Formula & Space group & Functional & Result \\
\hline
Th$_{4}$GeAsSe$_{2}$ & P2/m & r2SCAN+rVV10 & absorption cross section per unit volume of a small sphere in water from 400 to 700 nm 20 μm²/μm³; absorption cross section per unit volume of a small sphere in water from 700 to 1350 nm 14 μm²/μm³ \\
PbSO$_{3}$ & P2$_{1}$/m & DFT-r2SCAN & occupation n_2p per O atom 4.8; mean energy of the filled oxygen 2p states measured from the valence band edge -3.84 eV \\